Simulation summary

compound  symmetry  system  theory  remark  a_iso(¹¹⁹Sn) [MHz]  A_dip(¹¹⁹Sn) (A∥ = A_iso + 2A_dip) [MHz]
rutile SnO2  P42/mnm  Ag on Sn's site, charge 0, spin 1/2, about C2h symmetry, nucleus: Sn with 6 O at 2.02 to 2.07 Å, 3.21 Å from the atom with the most spin, mean of 2 alike  HSE  the isotropic part lacks core polarization  168  -3.42